Calculated properties

ScIr4B in P6/mmm
functional: r2SCAN
reflectivity (450 nm): 56 %
reflectivity (550 nm): 63 %
reflectivity (633 nm): 65 %
reflectivity (650 nm): 65 %

La2Pt3Ga5 in Ibam
functional: r2SCAN
reflectivity (450 nm): 45 %
reflectivity (550 nm): 46 %
reflectivity (633 nm): 48 %
reflectivity (650 nm): 50 %

Ca2BiS in R-3m
functional: r2SCAN+rVV10
reflectivity (450 nm): 21 %
reflectivity (550 nm): 33 %
reflectivity (633 nm): 49 %
reflectivity (650 nm): 50 %

YbNi4Tl in F-43m
functional: r2SCAN
reflectivity (450 nm): 40 %
reflectivity (550 nm): 56 %
reflectivity (633 nm): 66 %
reflectivity (650 nm): 66 %

SrAu2Sn2 in I4/mmm
functional: r2SCAN
reflectivity (450 nm): 58 %
reflectivity (550 nm): 56 %
reflectivity (633 nm): 48 %
reflectivity (650 nm): 47 %

Sc3NS2 in P-3m1
functional: r2SCAN
reflectivity (450 nm): 12 %
reflectivity (550 nm): 21 %
reflectivity (633 nm): 45 %
reflectivity (650 nm): 50 %

BaMg3Cu in Pm-3m
functional: r2SCAN
reflectivity (450 nm): 59 %
reflectivity (550 nm): 55 %
reflectivity (633 nm): 56 %
reflectivity (650 nm): 55 %

YCuAl3 in Pnma
functional: r2SCAN
reflectivity (450 nm): 60 %
reflectivity (550 nm): 60 %
reflectivity (633 nm): 60 %
reflectivity (650 nm): 60 %